Computed values

DFT-r2SCAN gives Zr6NbAl5 in P2/m an average atomic basin volume of zirconium from Bader analysis of 17.6 Å3, an average atomic basin volume of niobium from Bader analysis of 22.5 Å3 and an average atomic basin volume of aluminum from Bader analysis of 21.1 Å3. DFT-r2SCAN predicts that orthorhombic Ag₂Au₅Ga in Pbam has a mean atoms-in-molecules (AIM) charge on Ag of 0.27 e, a mean atoms-in-molecules (AIM) charge on Au of -0.26 e and a mean atoms-in-molecules (AIM) charge on Ga of 0.75 e. DFT-r2SCAN predicts that rhombohedral Sr₂LaNi₉ in R3̄m has a spontaneous magnetization of 0.15 T and a degree of spin polarisation at the Fermi energy of -44 %. DFT-r2SCAN predicts that Ca2Pd3AuIn2 in P3m1 has an In 5p PDOS per atom integrated over occupied states of 2.3 and an occupied In 5p band centre relative to EF of -2.78 eV. r2SCAN+U gives rhombohedral Co₂O₃ in R3̄ a Co 3d PDOS per atom integrated over occupied states of 7.2, a normalized first moment of the occupied Co 3d projected density of states about the VBM of -2.06 eV, an O 2p PDOS per atom integrated over occupied states of 4.9 and a normalized first moment of the occupied O 2p projected density of states about the VBM of -3.60 eV. DFT-r2SCAN predicts that tetragonal MgZr₂Rh₃ in P4/mmm has a ratio of absorption cross-section to particle volume for a small sphere suspended in water at wavelengths of 400 to 700 nm of 15 μm²/μm³ and a ratio of absorption cross-section to particle volume for a small sphere suspended in water at wavelengths of 700 to 1350 nm of 6.3 μm²/μm³. DFT-HSE06 gives orthorhombic NH₄VO₂(HPO₄) in Pca2₁ a computed Eg^dir of 3.95 eV and a computed band gap in the presence of spin-orbit coupling of 3.95 eV. DFT-r2SCAN gives V2Rh3Ge in Cmmm a Ge-site Vzz of 4.27 ×10²¹ V/m², an EFG asymmetry parameter η at the Ge site of 0.15, an absolute value of the nuclear quadrupole coupling constant of germanium of 20.2 MHz and a highest-frequency Ge NQR line of 3.37 MHz. r2SCAN+U predicts that orthorhombic Mg₂NiO₄ in Imma has a mean atoms-in-molecules (AIM) charge on Mg of 1.75 e, a mean atoms-in-molecules (AIM) charge on Ni of 1.56 e and a mean atoms-in-molecules (AIM) charge on O of -1.26 e. DFT-r2SCAN predicts that monoclinic Ba₂Au₆GeSb in C2/m has a reflectance at a wavelength of 450 nm of 52 %, a reflectance at a wavelength of 550 nm of 57 %, a reflectance at a wavelength of 633 nm of 61 % and a reflectance at a wavelength of 650 nm of 62 %. DFT-r2SCAN gives Yb3Ir3Ga8 in Immm a net spin moment of 0.0 μ_B/atom. DFT-HSE06 predicts that tetragonal Y₂RuPdC in P4/mmm has a computed band gap Eg of 0.0 eV.